Calculated properties

PBEsol gives the α-LiBO2(010) surface (film 4.4 angstroms in thickness) (remark: doubtful: the cell's symmetry or starting geometry may have kept it from a lower structure) an EA of 2.08 eV.
r²SCAN predicts that the ordered Ta0.5Nb0.5Ru(110) surface [P4/mmm] (film 8.6 angstroms in thickness) has a surface energy γ of 2.55 J/m^2.
PBEsol gives a neutral vacant O site (next to 1 Mo) in ordered W0.5Mo0.5O3 [P4/nmm] (supercell size: 32 atoms) an average outward displacement of the defect's nearest neighbors of 0.604 Å and a max. displacement of host atoms of 0.604 Å.
PBE predicts that Sb substituting for Se (site 1 of 2) in HfSeS [Cm] (11.1% Sb) (remark: doubtful) has a net magnetic moment of the simulation cell (spin only) of 0.485 μ_B and a largest on-site spin moment of 0.196 μ_B.